Crystal, Space group, System, Theory, Remark, Result
tetragonal Ag2KO4P, I-42m, -, GGA-PBEsol, -, V/N 14 Å^3/atom
cubic magnesium scandium oxide (MgSc3O), Pm-3m, +3% shear strain between [110] and [001], r²SCAN-L, -, DOS near E_F (about ±0.2 eV) 0.547 states/eV per atom; E(ε) − E(0) 3.994 meV atom⁻¹; τ 2.351 GPa
trigonal titanium palladium telluride (TiPdTe4), P-3m1, on the lattice of PtPdTe4, r²SCAN, -, DOS spin polarization near E_F 65.80 %; maximum spin magnetic moment on a single atom 0.482 Bohr magnetons; ⟨ρλ⟩ (orientational average) 29.29 10⁻¹⁶ Ω m²; basal-plane resistivity scaling figure of merit (ρ_0λ) 23.81 10⁻¹⁶ Ω m²; (ρλ)_c 54.23 10⁻¹⁶ Ω m²
tetragonal Mg-Au-Tl compound Mg4AuTl, I422, -, PET-OMat-S (machine-learned potential), without LO-TO splitting, highest phonon wavenumber at q = 0 (without LO–TO splitting) 246 cm^-1